Calculated properties

formula; symmetry; method; result
MgZrH4; P4/mmm, no. 123; r²SCAN; volume 8.8 Å³ per atom
Cu2Hg3Ga2S2Cl6(001) surface; P-1, no. 2; r²SCAN; ionization energy 5.91 eV
CO2; R-3m, no. 166; r²SCAN+rVV10; formation energy -1.37 eV per atom
BaAu6O4; Fm-3m, no. 225; r²SCAN; formation energy -0.45 eV per atom